First-principles data

Crystal  Space group  System  Method  Remark  Result
amorphous Al2O3/bixbyite In2O3(001) heterostructure containing a near-interface C_O center with extra H  -  0.4 Å deep in a-Al2O3, measured from interface 1  HSE  one site in one model  M_tot (spin) for charge state 0 1 Bohr magnetons; Hirshfeld spin on the main spin-bearing atom, C, q = 0 0.60 Bohr magnetons
amorphous Ga-Zn oxide (Ga:Zn = 5:1)  -  O atom (bonded to 3 Ga; 2.89 Å from the defect) (the lower in coupling of 2 such) at interstitial H (charge -1; as a hydroxyl; nearest metals Ga at 2.3 Å, Zn at 2.4 Å, Ga at 2.6 Å, Ga at 3.1 Å and Zn at 3.2 Å)  LAK on r2SCAN geometries  such values missed their lab check; a learned potential made the glass; metals trap two of the electrons  nuclear quadrupole coupling constant C_Q of ¹⁷O 5.04 MHz
the reactant complex of the gas-phase protolysis NbI5 + HN(CH3)2 → Nb(N(CH3)2)I4 + HI  -  singlet  ωB97M-V//ωB97X-D3(BJ)  not checked against measurements  enthalpy relative to the separated reactants at 298 K -104.0 kJ mol⁻¹
4H-silicon carbide  -  Al_Si-Ge_Si complex, h-site Si next to h-site Si, N↑ − N↓ equivalent to 1 μB with defect charge 0 and 0 μB with defect charge -1  HSE  the pair isn't bound at some charges  ΔQ (0/-1) 0.46 amu^½ Å; max. atomic displacement, 0/-1 0.03 Å
Al7BN8  Cm  K on Al's site, an ordered alloy, on the 4b site with 4 N neighbours at a mean 1.90 Å  r2SCAN with HSE06 band edges + a polaron self-interaction correction  a lower state may be missing; the host's gap may be too narrow  (2-/-) level relative to the valence band maximum 2.39 eV; (2-/-) level's depth below the conduction band minimum 2.69 eV
monoclinic zirconia  P2_1/c  Sc_Zr-Vac_O complex, charge 0, spin 1/2, on the O site with 3 Zr at a mean 2.09 Å, about C1 symmetry, nucleus: Zr with 7 O at 2.06 to 2.27 Å, 3.4 Å from the atom with the most spin  PBEsol on HSE06 geometries  not checked against measurements  CQ(⁹¹Zr) -26.7 MHz
bare (111)-oriented aluminum surface  -  F atom (in F5W; bonded to W, and to Al of the surface; one of 3 alike) of the adsorbed product of the step WF6 → WF5* + F*, coverage 0.91 × 10¹⁴ cm⁻²  r2SCAN ΔSCF on r2SCAN+rVV10 geometries  not checked against measurements; the product may have lower forms  ΔBE(F 1s) vs. F bonded to W in WF6(g) (adsorbate-free surface work function Φ added) -3.89 eV; F 1s BE shift, initial-state part (adsorbate-free surface WF added, reference: F bonded to W in gas-phase WF6) -1.31 eV; electronic relaxation part of the work-function-corrected fluorine 1s XPS shift vs. F attached to W in WF6 vapour (Φ of the adsorbate-free surface added) -2.58 eV
chlorine at the Σ19 (331)[1-10] symmetric tilt grain boundary in fcc copper  -  areal solute density 0.9 atoms/nm²  RPBE  the same calculation in r2SCAN missed its lab check  segregation energy at the most stable site, relative to the most stable site in bulk Cu (negative = bound) -0.87 eV
Mg-Ta co-doped m-ZrO2 (P21/c), 6.25 cat% Mg and 12.5 cat% Ta  -  unstressed, disorder represented by a single Zr26Ta4Mg2O64 quasirandom cell  GGA-PBEsol  not checked against measurements  ΔE relative to the polar Pca2_1 phase -62.2 meV per formula unit
Na at the Cu(111)/TiN(111) coincidence interface with N-terminated TiN  -  most open Cu site substituted (one solute per 0.66 nm²), 4:3 commensurate cells, misorientation 30°, TiN strains -2.4% and -2.4%  r²SCAN  not checked against measurements; an idealized interface, with no sites tried inside the TiN; the two sides sheared, so it depends on the coverage  solute binding energy relative to a substitutional site in bulk Cu, negative if bound 0.01 eV
ferroelectric Pca2_1 Hf0.5Zr0.5O2(001) film sandwiched between V-terminated VN(111) electrodes under short-circuit conditions  -  8 cation planes thick, ordered alloy, rock-salt VN strained to fit the film, abrupt single-domain model, polarization counted from cubic fluorite, polarized from bottom to top, with one O moved from the film's outermost layer into the electrode at the top interface, one per 79 Å², neutral cell  LDA on r2SCAN+rVV10 geometries  the same calculation in r2SCAN+rVV10 missed its lab check; an electrode reconstructed; the vacancy moved or changed its form; the defect may be spread over several sites; includes a change in the film far from the defect  ΔE for O transfer (film → electrode) 1.43 eV
orthorhombic Mo2C (dimolybdenum carbide)  Pbcn  Nb impurity, Δμi ≤ 0 and vacancy E_f ≥ 0 as the only bounds on the rich limits, no limits from other compounds  r²SCAN  not checked against measurements  activation energy for interstitial diffusion at equilibrium under Mo-rich conditions, referenced to the most stable site 7.31 eV; activation energy for interstitial diffusion at equilibrium under C-rich conditions, referenced to the most stable site 7.56 eV